Computed values

Compound & Space group & System & Method & Remark & Result \\
\hline
CuRh2Ti3 & Cmmm, No. 65 & - & DFT-PBEsol & - & E_form -0.54 eV atom⁻¹ \\
Ag2Se2SnTe & Cmc21, No. 36 & - & SevenNet-0+D3(BJ) (machine-learned potential) & - & E_form -0.15 eV atom⁻¹ \\
Hg2S3Se3Zn4 & P3m1, No. 156 & - & sX-LDA & - & computed direct band gap 1.303 eV \\
CuHfPd & P4/nmm, No. 129 & - & DFT-HSE06 & - & computed band gap 0.00 eV \\
Sr6ZrO8 & Fm-3m & at 4 GPa & DFT-PBEsol & without LO-TO splitting & ω_max(Γ) 575 cm⁻¹ \\
CoLaMnP2 & I-4m2, No. 119 & - & DFT-r2SCAN & - & E_form -0.96 eV atom⁻¹ \\
Ca4CdSe6Sr & C2/m, No. 12 & - & HISS+SOC & - & V/N 26.4 A^3/atom \\
CuKO & I4/mmm, No. 139 & - & MACE-MPA-0 (machine-learned potential) & without LO-TO splitting & ω_max(Γ) 580 cm⁻¹ \\
VFe3O6 & R3 & - & PET-OMat-S (machine-learned potential) & not the ground state & bulk elastic modulus 179 GPa \\
As2GaIn2Sb & P3m1, No. 156 & under uniaxial strain of +1.6% in the [0001] direction & DFT-r2SCAN & - & mean transverse strain ε_trans -0.356 % \\
HfV3C4 & Pmm2 & - & r²SCAN+rVV10 & doubtful: it includes the strain energy of another functional's geometry & E_form -0.12 eV atom⁻¹ \\
FrYSe2 & R-3m & - & DFT-PBEsol & - & lowest optical phonon frequency at Γ (imaginary shown as negative) 48.67 cm⁻¹; average ε_∞ 6.051; long-wavelength index of refraction (isotropic average) 2.460; birefringence (n_e − n_o) -0.131 \\